Calculations on KLa2O4Rb (P-6m2) with GW (G0W0 from r2SCAN) yield a computed Eg of 5.11 eV.
Calculations on F6GeZn (P-31c) with DFT (PBEsol) yield an E_onset (α = 10 μm⁻¹) of 5.564 eV, a spectral reflectance at 589 nm of 4.787 %, an index of refraction n for 589 nm light of 1.560, an imaginary part of the refractive index at 589 nm of 0.000, an index of refraction n for 193 nm light of 1.800 and an imaginary part of the refractive index at 193 nm of 0.329.
With HSE06+D3(BJ), we obtain for C4H8N10S8 (P-1) (remark: without LO-TO splitting) a highest Γ-point phonon frequency of 3419 cm-1.
With rVV10, we obtain for BrCl3Ni2 (P1) (P1 chemical order, 36% hetero-pairs) (remark: doubtful: it relaxed to a cell whose proportions differ from the given one's by over 8%) an atomic volume of 21.6 A^3/atom.
Calculations on C3Hf2Ru2 (C2/m) (uniaxial strain ε = +2.25% along [001]) with SevenNet-l3i5 (machine-learned potential) yield an atomic volume of 12.7 A^3/atom.
Calculations on F4MgPb (Cmcm) with r2SCAN meta-GGA yield a density ρ of 6.342 g/cm³, a mean nearest-neighbour (NN) spacing of 2.052 Å, an a of 4.042 Å, a c-axis length of 5.561 Å and an average distance from the Pb site to its 8 nearest neighbors of 2.615 Å.
Calculations on MnPt7 (I4/mmm) (uniaxial strain ε = +0.75% along [001]) with SOGGA11 yield a density of states within about 0.4 eV of the Fermi energy of 1.121 states/eV per atom and a largest local magnetic moment (spin contribution) of 3.839 Bohr magnetons.
Calculations on Li7Zn (Fm-3m) with rVV10 yield a density of states within about 0.2 eV of the Fermi energy of 0.469 states/eV per atom.
Calculations on GeLa3N (Pm-3m) with PET-OMat-S (machine-learned potential) (remark: without LO-TO splitting) yield a highest Γ-point phonon frequency of 335 cm-1.
With DFT (PBEsol), we obtain for Zn3InAlS6 (R3) an atomic volume of 21.0 A^3/atom.
Calculations on W2Mo2SeTe7 (Cm) with r2SCAN+rVV10 yield a smallest first-neighbour distance of tungsten of 2.559 Å and a maximum distance from W to its first-shell neighbors of 2.734 Å.
Calculations on AlB2-type B2W with optB88-vdW yield a density of states within about 0.2 eV of the Fermi energy of 0.499 states/eV per atom, a mean Fermi velocity ⟨vF⟩ of 6.883 10⁵ m/s, a Voigt–Reuss–Hill shear modulus of 148.2 GPa, a Young's modulus (Voigt–Reuss–Hill average) of 384.3 GPa, an elastic stiffness constant C11 of 609.7 GPa and an elastic stiffness constant C12 of 150.7 GPa.